Computed values

- amorphous SiO2, one CO molecule: PBE0-D3(BJ) on r²SCAN+rVV10 geometries (remark: not checked against measurements; a learned potential made the glass) permeation energy barrier ΔE_perm (top of the easiest pathway through the glass, with the free gas as zero), median value for 5 cells 0.78 eV, 5-cell median of the bottleneck energy on the easiest diffusion path through the glass, relative to the most stable site 1.08 eV